When a Na dopant on a Nb site (site 2 of 2) in monoclinic niobium(IV) telluride (#12) (sublattice concentration 1/9) is calculated with r2SCAN+SOC (remark: doubtful: it includes the strain energy of another functional's geometry), the substitution energy is 1.6 eV. When a neutral S vacancy in Rb2CuTaS4 (Fddd) (32-atom cell, from the pure elements) is calculated with r2SCAN+D3(BJ)-ATM (remark: doubtful: it includes the strain energy of another functional's geometry), the defect formation energy is 3.9 eV. When a neutral interstitial O atom in Nb4NiInC2 (#187) (cell size N_atoms = 32) is calculated with LDA, the density of states within about 0.4 eV of the Fermi level is 0.528 states/eV per atom. We ran SevenNet-l3i5+D3(BJ) (machine-learned potential) on Pb2Hf5ZrO14 (#6) and found that its volume is 15 Å³/atom. We ran r2SCAN on the neutral F self-interstitial in NaSrVF6 (#149) (cell size N_atoms = 27) and found that its net spin moment of the cell is 5 μB and its largest spin moment on one atom is 1.429 μB. We ran PBEsol+DMFT on a Ba2RhNi(11-20) slab (#160) (4.2 Å slab) and found that its largest lasting moment of a d shell in the paramagnet is 0.686 μB, its largest instantaneous moment of a d shell is 1.026 μB and its mass enhancement of the quasiparticles is 2.324. When a Ta3AsP2(11-20) slab (#187) (5.0 Å slab) is calculated with r2SCAN, the surface energy is 2.3 J/m2. When a ScZrRuCo(1 1 0) slab (#99) (9.0 Å slab) is calculated with mBEEF, the net moment is 0.2 μB/atom. We ran r2SCAN+D3(BJ) on Ba3VO6 (#36) and found that its largest spin moment on one atom is 0.513 μB. When Si substituting for Pt in Pt3Al (Pm-3m) (8.33% Si) is calculated with PBEsol, the density of states within about 0.4 eV of the Fermi level is 0.246 states/eV per atom. We ran r2SCAN+D3(BJ)-ATM on a Zr3GaN(1 1 0) slab (#63) (9.7 Å slab) (remark: doubtful: it includes the strain energy of another functional's geometry) and found that its surface energy is 2.4 J/m2. When CoIrCu4In6 (#12) is calculated with PET-OMat-S (machine-learned potential), the volume is 17 Å³/atom.